Simulation summary

1. Zn2InCr3S8 [R-3m]: DFT-r2SCAN average self-force constant of Zn 96 N/m, average self-force constant of In 156 N/m, average self-force constant of Cr 188 N/m, average self-force constant of S 149 N/m
2. MgCrF4 [C2/c]: r2SCAN+U single-axis rms displacement u_rms (Mg, 0 K) 0.052 Å, single-axis rms displacement u_rms (Cr, 0 K) 0.046 Å, single-axis rms displacement u_rms (F, 0 K) 0.063 Å
3. AgTaS3 [Cmcm]: HSE06 + SOC thermoelectric power of the undoped crystal at 300 K with density-of-states scattering -46 uV/K, thermoelectric power of the undoped crystal at 600 K with density-of-states scattering 6 uV/K, thermoelectric power of the undoped crystal at 900 K with density-of-states scattering 27 uV/K
4. orthorhombic Ge₂Mg₆Si [Immm, no. 71]: DFT-r2SCAN frequency ω of the strongest infrared-active mode 236 cm^-1, integrated intensity of the strongest infrared absorption band 1007 km/mol, total IR intensity 4614 km/mol, wavenumber of the highest-lying longitudinal polar phonon 332 cm^-1
5. orthorhombic InTe₃Y [Ama2, no. 40]: DFT-r2SCAN NLO coefficient d_powder 34.5 pm/V, maximum second-order NLO coefficient d for co-polarized fundamental and SH waves 61.4 pm/V, Miller δ 0.118 pm/V
6. NaCuZrS3 [Cmcm], electrons: HSE06 + SOC Seebeck coefficient at 900 K and a carrier concentration of 1e+18 cm⁻³ -714 uV/K, Seebeck coefficient at 900 K and a carrier concentration of 1e+19 cm⁻³ -517 uV/K, Seebeck coefficient at 900 K and a carrier concentration of 1e+20 cm⁻³ -321 uV/K, Seebeck coefficient at 900 K and a carrier concentration of 1e+21 cm⁻³ -129 uV/K
7. tetragonal Be₂CuGaS₄ [I-42m, no. 121]: DFT-r2SCAN single-axis rms displacement u_rms (Cu, 298 K) 0.101 Å, single-axis rms displacement u_rms (Be, 298 K) 0.092 Å, single-axis rms displacement u_rms (Ga, 298 K) 0.080 Å, single-axis rms displacement u_rms (S, 298 K) 0.077 Å
8. orthorhombic LiN₈NdP₄ [Pnma, no. 62], at a temperature of 300 K: DFT-r2SCAN frequency at which the normalised accumulated lattice thermal conductivity reaches 50% 72 cm^-1, frequency at which the normalised accumulated lattice thermal conductivity reaches 90% 277 cm^-1
9. tetragonal AgCuIn₂Te₄ [I-4, no. 82]: r2SCAN + SOC (remark: The undoped crystal's own electrons and holes change the coefficient by 10 μV/K or more up to 10¹⁸ per cm³ at 600 K and up to 10¹⁹ at 900 K, and the second set's often at heavier doping and lower temperature too. Those values, of which some even have their sign reversed, hang on the gap, and on giving electrons and holes the same relaxation time. r2SCAN usually makes a gap too narrow. HSE06 gives these bands a gap of 0.75 eV) intrinsic Seebeck coefficient along the a axis at 300 K -394 uV/K, intrinsic Seebeck coefficient along the a axis at 600 K -193 uV/K, intrinsic Seebeck coefficient along the a axis at 900 K -138 uV/K, undoped c-axis Seebeck coefficient at 300 K -381 uV/K, undoped c-axis Seebeck coefficient at 600 K -180 uV/K, undoped c-axis Seebeck coefficient at 900 K -113 uV/K
10. cubic F₁₀RbY₃ [Fm-3m, no. 225], at a temperature of 600 K: DFT-r2SCAN frequency at which the normalised accumulated lattice thermal conductivity reaches 50% 55 cm^-1, frequency at which the normalised accumulated lattice thermal conductivity reaches 90% 190 cm^-1
11. Pt7Cu [Fm-3m]: DFT-r2SCAN shortest Pt–Cu bond length 2.76 Å, nearest-neighbour Pt–Pt distance 2.76 Å
12. trigonal Ga₃Ge₂O₁₄SbSr₃ [P321, no. 150]: DFT-r2SCAN shortest Ge–O bond length 1.72 Å, shortest Ga–O bond length 1.83 Å, shortest Sb–O bond length 1.99 Å, shortest Sr–O bond length 2.53 Å